With r2SCAN+U+rVV10, we obtain for RbTiSnCl6 (C2) an average Bader volume per Rb atom of 29.0 Å^3, an average Bader volume per Ti atom of 9.7 Å^3, an average Bader volume per Sn atom of 24.1 Å^3 and an average Bader volume per Cl atom of 33.0 Å^3.
With r²SCAN, we obtain for Mg2HfO4 (C2/m) an average Bader volume per Mg atom of 4.9 Å^3, an average Bader volume per Hf atom of 10.3 Å^3 and an average Bader volume per O atom of 17.3 Å^3.
Calculations on C8H7IO (Cc) with r2SCAN+rVV10 yield an average Bader volume per C atom of 10.2 Å^3, an average Bader volume per H atom of 6.3 Å^3, an average Bader volume per O atom of 18.5 Å^3 and an average Bader volume per I atom of 45.5 Å^3.
Calculations on Sr4As2O (P2_1/m) with r2SCAN+rVV10 yield an average Bader volume per Sr atom of 22.1 Å^3, an average Bader volume per As atom of 50.2 Å^3 and an average Bader volume per O atom of 17.3 Å^3.
With r2SCAN+rVV10, we obtain for C10H21ClN2O (P2_1) an average Bader volume per C atom of 8.8 Å^3, an average Bader volume per H atom of 5.8 Å^3, an average Bader volume per O atom of 17.3 Å^3, an average Bader volume per N atom of 10.9 Å^3 and an average Bader volume per Cl atom of 36.7 Å^3.
Calculations on Zr6IrPd (I4/mmm) with r²SCAN yield an average Bader volume per Zr atom of 19.0 Å^3, an average Bader volume per Ir atom of 26.3 Å^3 and an average Bader volume per Pd atom of 21.9 Å^3.
With r²SCAN, we obtain for Sc2Ag (Pnma) an average Bader volume per Sc atom of 13.9 Å^3 and an average Bader volume per Ag atom of 37.4 Å^3.
With r²SCAN, we obtain for LaAl12O19 (P6_3mc) an average Bader volume per La atom of 18.7 Å^3, an average Bader volume per Al atom of 3.3 Å^3 and an average Bader volume per O atom of 12.7 Å^3.
With r²SCAN, we obtain for Fe8RhS8 (Fmmm) an average Bader volume per Fe atom of 11.5 Å^3, an average Bader volume per Rh atom of 15.9 Å^3 and an average Bader volume per S atom of 21.6 Å^3.
With r²SCAN, we obtain for Mg6Ga2N (Fm-3m) an average Bader volume per Mg atom of 7.3 Å^3, an average Bader volume per Ga atom of 46.7 Å^3 and an average Bader volume per N atom of 20.6 Å^3.
With r²SCAN, we obtain for CaSc2Ga6 (Immm) an average Bader volume per Ca atom of 15.1 Å^3, an average Bader volume per Sc atom of 12.1 Å^3 and an average Bader volume per Ga atom of 23.9 Å^3.
Calculations on K2La2O(BO3)2 (P2_1/c) with r²SCAN yield an average Bader volume per K atom of 18.4 Å^3, an average Bader volume per La atom of 18.1 Å^3, an average Bader volume per B atom of 1.7 Å^3 and an average Bader volume per O atom of 15.4 Å^3.
With r2SCAN+rVV10, we obtain for Cs3LaPu2Se6 (C2/m) an average Bader volume per Cs atom of 38.4 Å^3, an average Bader volume per La atom of 22.4 Å^3, an average Bader volume per Pu atom of 22.2 Å^3 and an average Bader volume per Se atom of 38.4 Å^3.
Calculations on Sr2Zn3Ga2 (C2/m) with r²SCAN yield an average Bader volume per Sr atom of 21.5 Å^3, an average Bader volume per Zn atom of 22.7 Å^3 and an average Bader volume per Ga atom of 28.9 Å^3.
Calculations on Pd3Pt2Ga2 (C2/m) with r²SCAN yield an average Bader volume per Pd atom of 15.1 Å^3, an average Bader volume per Pt atom of 18.7 Å^3 and an average Bader volume per Ga atom of 10.7 Å^3.
With r²SCAN, we obtain for Li3Tl3PtO8 (R-3m) an average Bader volume per Li atom of 3.4 Å^3, an average Bader volume per Tl atom of 16.3 Å^3, an average Bader volume per Pt atom of 12.0 Å^3 and an average Bader volume per O atom of 14.1 Å^3.
With r²SCAN, we obtain for PmZnSbO (P4/nmm) an average Bader volume per Pm atom of 18.0 Å^3, an average Bader volume per Zn atom of 15.6 Å^3, an average Bader volume per Sb atom of 34.8 Å^3 and an average Bader volume per O atom of 13.6 Å^3.
With r²SCAN, we obtain for YPd4Sn12 (Im-3) an average Bader volume per Y atom of 20.4 Å^3, an average Bader volume per Pd atom of 21.5 Å^3 and an average Bader volume per Sn atom of 26.0 Å^3.
Calculations on SrRh4Zn8 (I4/mmm) with r²SCAN yield an average Bader volume per Sr atom of 16.7 Å^3, an average Bader volume per Rh atom of 18.7 Å^3 and an average Bader volume per Zn atom of 14.1 Å^3.
With r²SCAN, we obtain for La5InAl2 (I4/mcm) an average Bader volume per La atom of 29.5 Å^3, an average Bader volume per In atom of 42.1 Å^3 and an average Bader volume per Al atom of 33.9 Å^3.
With r²SCAN, we obtain for Zn6Sb (P4/mmm) an average Bader volume per Zn atom of 15.3 Å^3 and an average Bader volume per Sb atom of 29.4 Å^3.
Calculations on SrInGa (C2/m) with r²SCAN yield an average Bader volume per Sr atom of 20.9 Å^3, an average Bader volume per In atom of 31.4 Å^3 and an average Bader volume per Ga atom of 27.6 Å^3.
Calculations on Zr4PSe5 (C2/m) with r²SCAN yield an average Bader volume per Zr atom of 13.8 Å^3, an average Bader volume per P atom of 23.8 Å^3 and an average Bader volume per Se atom of 30.6 Å^3.
With r2SCAN+rVV10, we obtain for InSeI (P3m1) an average Bader volume per In atom of 17.7 Å^3, an average Bader volume per Se atom of 33.9 Å^3 and an average Bader volume per I atom of 41.6 Å^3.
With r2SCAN+rVV10, we obtain for Ba2BiGeS5 (Cmc2_1) an average Bader volume per Ba atom of 26.2 Å^3, an average Bader volume per Bi atom of 23.0 Å^3, an average Bader volume per Ge atom of 15.9 Å^3 and an average Bader volume per S atom of 30.0 Å^3.
With r²SCAN, we obtain for CaLa2O4 (Pnma) an average Bader volume per Ca atom of 12.9 Å^3, an average Bader volume per La atom of 18.5 Å^3 and an average Bader volume per O atom of 15.3 Å^3.
Calculations on BaAg2Zn3 (C2/m) with r²SCAN yield an average Bader volume per Ba atom of 30.0 Å^3, an average Bader volume per Ag atom of 25.4 Å^3 and an average Bader volume per Zn atom of 17.5 Å^3.
With r2SCAN+rVV10, we obtain for K2PbCl8 (C2/m) an average Bader volume per K atom of 21.9 Å^3, an average Bader volume per Pb atom of 16.4 Å^3 and an average Bader volume per Cl atom of 33.1 Å^3.
With r2SCAN+rVV10, we obtain for SrNiBi2 (P4/nmm) an average Bader volume per Sr atom of 19.8 Å^3, an average Bader volume per Ni atom of 16.6 Å^3 and an average Bader volume per Bi atom of 36.1 Å^3.
Calculations on Ag3NiPd3O8 (C2/m) with r2SCAN+U yield an average Bader volume per Ag atom of 17.6 Å^3, an average Bader volume per Ni atom of 8.5 Å^3, an average Bader volume per Pd atom of 11.3 Å^3 and an average Bader volume per O atom of 11.1 Å^3.
With r2SCAN+rVV10, we obtain for Rb2Ga2Sb2Se (C2/m) an average Bader volume per Rb atom of 30.1 Å^3, an average Bader volume per Ga atom of 19.5 Å^3, an average Bader volume per Sb atom of 47.5 Å^3 and an average Bader volume per Se atom of 36.4 Å^3.
With r²SCAN, we obtain for V2PdPt5 (Pbam) an average Bader volume per V atom of 9.3 Å^3, an average Bader volume per Pd atom of 14.8 Å^3 and an average Bader volume per Pt atom of 16.9 Å^3.